crystal & space group & method & result \\
\hline
CaMn2Sb2 & P-3m1, no. 164 & r2SCAN+rVV10 shifted to the HSE06 gap & real part of the refractive index at 589 nm with the electric field perpendicular to c 3.76; real part of the refractive index for E ∥ c at 589 nm 4.10 \\
Cs2Hg3Ti2S8 & P-1, no. 2 & r2SCAN+rVV10 & ⟨V_Bader⟩(Cs) 38.0 Å³; ⟨V_Bader⟩(Hg) 24.4 Å³; ⟨V_Bader⟩(Ti) 9.9 Å³; ⟨V_Bader⟩(S) 30.7 Å³ \\
Rb2TeI4 & I4/mmm, no. 139 & r2SCAN+rVV10 & average Bader charge of Rb 0.83 e; average Bader charge of Te 0.38 e; average Bader charge of I -0.51 e \\
Ta4VSi3 & I4/mcm & DFT (r2SCAN) & average Bader charge of Ta 0.78 e; average Bader charge of V 0.77 e; average Bader charge of Si -1.29 e \\
YHg & Pm-3m & DFT (r2SCAN) & C11 101 GPa; C12 59.7 GPa; C44 40.5 GPa \\
ScHfSnC & P63mc & DFT (r2SCAN) & Fermi-level density of states g(E_F) in the presence of SOC 0.24 per eV per atom \\
Ba3Pd2In3 & Cmcm, no. 63 & DFT (r2SCAN) & ΔH_f -0.6 eV/atom \\
LaZr8 & I4/mmm, no. 139 & DFT (r2SCAN) & main component V_zz of the EFG tensor at La -2.55 ×10²¹ V/m²; La-site field-gradient asymmetry parameter 0.00; La NQCC (absolute value) 12.7 MHz; highest-frequency La NQR line 2.72 MHz \\